Simulation summary

According to DFT (PBEsol), the (100) NiCoSi₄ surface (space group P4/nmm) (7.5 Å thin film) has a work function Φ of 5.04 eV.
At the PET-MAD-S 1.6+D3(BJ) (machine-learned potential) level, a free-standing 2D crystal of BiSbSeTe₂ (space group Pm) (1 ML) shows a cleavage energy of 0.34 J/m2.
According to DFT (PBE), the (10-11) surface of GeSb2Te4 (space group R-3m) (7.3 Å film) has a calculated VBM–CBM gap of 0.00 eV.
According to BLYP, Fe replacing Re in hexagonal ReB₂ (on 1 of 8 sublattice sites) has a D(E) averaged from about 0.4 eV below to about 0.4 eV above E_F of 0.233 states/eV per atom.
According to rev-vdW-DF2, a free-standing 2D crystal of ordered InTe₀.₅Se₀.₅ (space group Cm) (N = 2 layers) has an effective mass of electrons of 0.14 m₀.
At the optB88-vdW level, the (010) ordered Al₀.₅Ga₀.₅As surface (space group Cm) (17.9 Å thin film) shows an ionization potential (IP) of 5.17 eV.
At the RPBE level, KPtS6I (space group P312) shows a cell volume per atom of 30.4 Å³/atom.
According to PBEsol+D3(BJ), ordered CdSe₀.₅Te₀.₅ (space group Pmn2₁) has a cell volume per atom of 30.6 Å³/atom.